First-principles data

PBE0-D3(BJ) on r2SCAN+rVV10 geometries predicts that one HF molecule in hydrogenated amorphous silicon carbide (a-SiC:H, 42 at.% H, Si40C44H60 cell) (remark: not checked against measurements; the glass is a bond-switching model) has a median permeation barrier over 5 cells (highest point on the lowest-barrier path through the glass, relative to the free gas) of 0.73 eV and a median percolation barrier for diffusion through 5 glass cells, each measured from its deepest site of 1.02 eV.

PBE0-D3(BJ) on r2SCAN+rVV10 geometries predicts that one NO molecule in amorphous SiN:H network in which H makes up 20% of the atoms (Si44N62H26 cell) (remark: not checked against measurements; the glass is a bond-switching model; the search can miss sites where the gas takes an electron or reacts; for the intact gas, which may also react with the glass; in some cells the gas is partly an ion, which semilocal DFT favours, or the gas reacts beyond the saddle, or some of the gas's spin passes to the glass) has a median permeation barrier over 5 cells (highest point on the lowest-barrier path through the glass, relative to the free gas) of 1.98 eV.